Calculated properties

r²SCAN predicts that manganese substituting for silicon at the B20 CoSi(001)–O-terminated α-quartz SiO2(0001) coincidence interface (solute replacing Si, d = 1.3 Å from the interface plane, solute density 1/1.54 nm⁻², coincidence cell 8:7, twist 0°, ε(SiO2) = 2.9%, 1.8%) (remark: not checked against measurements; an idealized interface, with no sites tried inside the SiO2; the partner has distorted; r2SCAN probably overstates its magnetism; the host has moments that may be an artifact; the interface was relaxed in a higher electronic state) has a solute binding energy relative to a substitutional site in bulk CoSi, negative if bound of -0.66 eV.
r²SCAN predicts that Si substituting for Co at the coincidence interface of B20 CoSi(001) with TiN(001) (substituting for Co 1.0 Å from the interface plane, one antisite atom per 0.77 nm², matched at 4:9 surface cells, rotated by 0°, TiN strained by -2.4% and -2.4%) (remark: not checked against measurements; an idealized interface, with no sites tried inside the TiN; r2SCAN probably overstates its magnetism; the host has moments that may be an artifact; the interface was relaxed in a higher electronic state) has a solute binding energy relative to a substitutional site in bulk CoSi, negative if bound of -1.34 eV.
r²SCAN gives Si in place of Co at the CoSi(001) (B20)/Ti(0001) coincidence interface (substituting for Co 0.8 Å from the interface plane, one antisite atom per 1.15 nm², matched at 6:15 surface cells, rotated by 0°, Ti strained by 3.4% and -0.5%) (remark: not checked against measurements; an idealized interface, with no sites tried inside the Ti; the partner has distorted; r2SCAN probably overstates its magnetism; a lower, rearranged form isn't counted; may not be fully relaxed; the host has moments that may be an artifact; the interface was relaxed in a higher electronic state; the antisite atom relaxes over 1 Å off that site) a solute binding energy relative to a substitutional site in bulk CoSi, negative if bound of -1.75 eV.
r²SCAN gives P substituting for Co at the coincidence interface of B20 CoSi(001) with Ta-terminated WC-type TaN(0001) (substituting on the most open Co site, one solute atom per 1.54 nm², matched at 8:21 surface cells, rotated by 0°, TaN strained by -0.5% and -1.5%) (remark: not checked against measurements; an idealized interface, with no sites tried inside the TaN; r2SCAN probably overstates its magnetism; a lower, rearranged form isn't counted; the host has moments that may be an artifact; the interface was relaxed in a higher electronic state) a solute binding energy relative to a substitutional site in bulk CoSi, negative if bound of -2.30 eV.